DFT results

When an O atom (bonded to 1 In, 1 Ga and 2 Zn at 1.85 to 2.18 Å) in a-InGaZnO4 (low density, 5.53 g/cc) (quenched structure 8, no defects) is calculated with HSE06 on r2SCAN geometries (remark: such values missed their lab check; a learned potential made the glass), the quadrupole coupling C_Q of ¹⁷O is 2.22 MHz.